transition-state theory on r2SCAN+rVV10 run on a-HfO2 (6.7 OH/nm²), trimethylgallium adsorbed on a full inhibitor layer of butanethiol (bound by BuSH + OH* → C4H9S* + H2O; 3.3 per nm²), A = 1.19 nm², P = 10 Pa (remark: not checked against measurements; one patch of a glass that a learned potential made; with estimated vibrations) finished: log10 of the equilibrium fractional coverage by the intact molecule, ignoring reactions (250 °C) = -6.4
transition-state theory on r2SCAN+rVV10 run on clean (111) surface of copper, reaction Ru(EtCp)2 → C14H17Ru* + H* (by C-H scission; Ru(EtCp)2 = bis(ethylcyclopentadienyl)ruthenium) at a full inhibitor layer of 1,2,4-triazole (bound by triazole → C2H2N3* + ½ H2; 5.4 per nm²), less one molecule per cell,, A = 1.48 nm², P = 10 Pa (remark: not checked against measurements; an unconfirmed saddle; the inhibitors move aside, over an unknown barrier; with estimated vibrations) finished: Arrhenius activation energy of the reaction from the adsorbed state (250 °C) = 1.86 eV, log10 of the prefactor of the reaction from the adsorbed state in s⁻¹ (250 °C) = 13.9, log10 of the rate constant of the reaction from the adsorbed state in s⁻¹ (250 °C) = -4.1, log10 of the reverse rate constant in s⁻¹ (250 °C) = 9.0, log10 of the reaction probability per collision (250 °C) = -16.1
r2SCAN+rVV10 run on bare TiN(100), reaction [C6H5O3P]H* + MoCl5 → [C6H5O3P]MoCl4* + HCl at a full inhibitor layer of phenylphosphonic acid (bound by PhPO3H2 → PC6H6O3* + ½ H2; 4.5 per nm²), less one molecule per cell,, 1.78 nm² cell (remark: an unconfirmed saddle) finished: Bader charge of the reacting O atom at the transition state = -1.49 e, Bader charge of the reacting H atom at the transition state = 0.37 e, Bader charge of the reacting Mo atom at the transition state = 1.96 e, Bader charge of the reacting Cl atom at the transition state = -0.31 e
transition-state theory on r2SCAN+rVV10 run on a-SiO2 (4.1 OH/nm²), reaction O-H* + Ru(EtCp)2 → O-Ru(EtCp)* + EtCpH (Ru(EtCp)2 = bis(ethylcyclopentadienyl)ruthenium) at a full inhibitor layer of CF3COOH (bound by CF3COOH + OH* → C2O2F3* + H2O; 3.4 per nm²), less one molecule per cell,, A = 1.45 nm², P = 10 Pa (remark: not checked against measurements; one patch of a glass that a learned potential made; the separated products may be too high; the slab has a lower form; with estimated vibrations) finished: log10 of the prefactor of desorption of the gaseous product in s⁻¹ (250 °C) = 20.5, log10 of the rate constant of desorption of the gaseous product in s⁻¹ (250 °C) = 11.7
rev-vdW-DF2//r2SCAN+rVV10 run on OH-terminated wz-CoO(0001), 5.7 bridge-bonded OH per nm², a model for cobalt's native oxide, reaction O-H* + Hf(NO3)4 → O-Hf(NO3)3* + HNO3, surface cell area 1.40 nm² (remark: r2SCAN+rVV10 missed its lab check on barriers; a lower path may exist; includes a rearrangement of the surface; the adsorbed molecule has a nearly broken bond; this method nearly closes the oxide's gap) finished: activation barrier (from the adsorbed state) = 1.18 eV
optB88-vdW//r2SCAN+rVV10 run on bare Ru(0001), reaction HfCp2Me2 → Hf(C5H5)Me2* + C5H5* (HfCp2Me2 = bis(cyclopentadienyl)dimethylhafnium) at a full inhibitor layer of butanethiol (bound by BuSH → C4H9S* + ½ H2; 5.7 per nm²), 1.57 nm² cell (remark: not checked against measurements; a surface atom is drawn up, over an unknown barrier; from a constrained structure, not a true saddle) finished: transition-state energy (relative to the separated reactants) = 5.66 eV, activation barrier (from the adsorbed state) = 6.39 eV
transition-state theory on r2SCAN+rVV10 run on O-precovered W(110) (θ = 0.5 ML, threefold hollows, 2×1 structure), MoO2Cl2 adsorbed, surface cell area 1.13 nm² (remark: not checked against measurements; a bond of the adsorbed molecule is much longer than in the gas) finished: Arrhenius activation energy of molecular desorption (250 °C) = 2.41 eV, log10 of the prefactor of molecular desorption in s⁻¹ (250 °C) = 18.8, log10 of the rate constant of molecular desorption in s⁻¹ (150 °C) = -10.0, log10 of the rate constant of molecular desorption in s⁻¹ (250 °C) = -4.4, log10 of the rate constant of molecular desorption in s⁻¹ (350 °C) = -0.7, log10 of the rate constant of molecular desorption in s⁻¹ (450 °C) = 1.9